Calculated properties

ωB97X-D3(BJ) run on gas-phase ligand exchange between ScBr3 and SiH2Cl2 to form ScHBr2 and SiHBrCl2 finished: Sc-Br distance (reacting bond in the first reactant) = 2.41 Å, Sc-Br Mayer bond order (reacting bond in the first reactant) = 1.12, Hirshfeld charge on the Sc in the first reactant = 0.59 e, Si-H distance (reacting bond in the second reactant) = 1.47 Å, Si-H Mayer bond order (reacting bond in the second reactant) = 0.94, Hirshfeld charge on the Si in the second reactant = 0.35 e